Calculated properties

Crystal; Space group; Case; Method; Theoretical energy gap [eV]; experiment
Fe7CoNi6; P4/mmm; -1.2% uniaxial strain along [001]; PBEsol; 0.0; -
spinel CdY2S4; Fd-3m, cubic; under biaxial strain of +3% in the (001) plane; GLLB-SC; 2.5; -
Cd5Cu2; P63/mmc, hexagonal; +1.5% axial strain along [0001] at fixed cross-section; r2SCAN; 0.0; -
Sr2BN2Br; R-3m, rhombohedral; -; r²SCANh; 3.6; -
In3P2As; Imm2, orthorhombic; -; GW (G0W0 from PBE); 0.8; -
Al4As3Sb; R3m; +3.6% biaxial strain in the (10-10) plane; HSEsol; 0.9; -
NbNaO2S; P4/mmm, tetragonal; -; GW (G0W0 from PBEsol); 1.6; -
ZnO (zinc oxide); P63mc, hexagonal; -; LDA; 0.6; ZnO (phase not stated): band gap 3.37 eV (direct, bulk, approximate)
Cd4SeTe3; C2/m, monoclinic; -; r2SCAN; 0.0; -
MoWO6; Cmmm, orthorhombic; -; PBE; 0.3; -
LuYSi2O7; C2, monoclinic; -; r2SCAN; 5.5; -
PbIn2GeO4; P-3m1, trigonal; pressurized to 4 GPa; WC; 0.0; -